Simulation summary

PBEsol gives the (0 0 1) facet of monoclinic CoNi₄ intermetallic [C2/m] (film thickness 15.7 Å) a DOS near EF (about ±0.2 eV) of 1.444 states/eV per atom, a spin polarisation near the Fermi level of -76.67 % and a maximum local spin moment of 1.699 μ_B.
PBEsol gives the (112̄0) facet of trigonal NiTeSe [P3m1] (film thickness 7.4 Å) a DOS near EF (about ±0.2 eV) of 0.639 states/eV per atom.
PBEsol+D3 gives the (0001) facet of hexagonal Cu₃Sn intermetallic [P6₃/mmc] (film thickness 6.5 Å) a DOS near EF (about ±0.2 eV) of 0.412 states/eV per atom.
PBE gives the (112̄0) facet of rhombohedral SnSi₄C₃Ge₂ [R3m] (film thickness 5.3 Å) a DOS near EF (about ±0.2 eV) of 0.226 states/eV per atom.
RPBE gives the (100) surface of LaIrSi3 [I4mm] (4.3 Å film) a DOS near EF (about ±0.2 eV) of 0.651 states/eV per atom.
PBE gives the (1 0 0) facet of orthorhombic Au₃Bi intermetallic [Pmmn] (film thickness 9.3 Å) a DOS near EF (about ±0.2 eV) of 0.377 states/eV per atom.
revPBE gives the (112̄0) facet of hexagonal MoP (film thickness 6.4 Å) a DOS near EF (about ±0.2 eV) of 0.727 states/eV per atom.
PBEsol gives the (1 1 0) facet of B2 CoFe [Pm3̄m] (film thickness 4.0 Å) a DOS near EF (about ±0.2 eV) of 0.778 states/eV per atom, a spin polarisation near the Fermi level of -53.60 % and a maximum local spin moment of 2.784 μ_B.